r2SCAN+U gives tetragonal Mn$_2$FeF$_8$ in #121 an EFG V$_{zz}$ (Mn) of -2.55 ×10²¹ V/m², an asymmetry parameter η of the Mn EFG tensor of 0.82, a size of the Mn NMR quadrupolar coupling C$_Q$ of 20.4 MHz, a position of the highest-frequency peak in the manganese NQR spectrum of 5.55 MHz, an EFG V$_{zz}$ (Fe) of 9.27 ×10²¹ V/m² and an asymmetry parameter η of the Fe EFG tensor of 0.00. r2SCAN predicts that monoclinic Ra$_2$Pt$_3$O$_8$ in #12 has a ⟨V$_{Bader}$⟩(Ra) of 30.0 Å^3, a ⟨V$_{Bader}$⟩(Pt) of 13.6 Å^3 and a ⟨V$_{Bader}$⟩(O) of 13.4 Å^3. r2SCAN + spin-orbit coupling gives Cs2PaTeI5 in I4mm a magnitude of the valence-band spin splitting of 0.00 meV, a VB spin-splitting coefficient α of 0.08 eV Å and a magnitude of the conduction-band spin splitting of 8 meV. r2SCAN+U gives RbMn(NO2)3 in R3 an average Bader charge of Rb of 0.91 e, an average Bader charge of Mn of 1.55 e, an average Bader charge of N of 0.45 e and an average Bader charge of O of -0.64 e. r2SCAN predicts that rhombohedral Mg$_2$Fe$_3$Sn in #166 has an average Bader charge of Mg of 1.55 e, an average Bader charge of Fe of -0.66 e and an average Bader charge of Sn of -1.10 e. r2SCAN predicts that cubic ScZrCo$_4$ in #216 has an imaginary part of the interband dielectric function at 3 eV of 18 and an imaginary part of the interband dielectric function at 5 eV of 9.0. r2SCAN+rVV10 predicts that rhombohedral Rb$_3$Ag$_4$Cl$_9$ in #166 has a bulk modulus of 33 GPa. r2SCAN+U gives KNi3AlSi3O10(OH)2 in P1 an effective mass of electrons along the ab-plane normal of 0.63 m_e and an electron effective mass perpendicular to that direction of 0.48 m_e. r2SCAN gives CsRb2SiF7 in P4/mbm a ⟨V$_{Bader}$⟩(Cs) of 33.5 Å^3, a ⟨V$_{Bader}$⟩(Rb) of 24.8 Å^3, a ⟨V$_{Bader}$⟩(Si) of 2.3 Å^3 and a ⟨V$_{Bader}$⟩(F) of 14.8 Å^3. r2SCAN predicts that tetragonal Mg$_6$ZnVO$_8$ in #123 has an average vanadium spin moment with its induced spin polarisation included of 2.95 Bohr magnetons. r2SCAN gives tetragonal VRh$_4$Ga$_3$ in #123 a number of 4p electrons per gallium atom in filled states of 2.1 and a normalized first moment of the occupied Ga 4p projected density of states about E$_F$ of -4.54 eV. r2SCAN+rVV10 predicts that the 121Sb Mössbauer spectrum of Nd5Sb3 in P63/mcm has a Sb Mössbauer isomer shift with respect to InSb of 1.39 mm/s, a Sb quadrupole coupling constant of -2.86 mm/s, an EFG V$_{zz}$ (Sb) of 6.53 ×10²¹ V/m² and an asymmetry parameter η of the Sb EFG tensor of 0.58.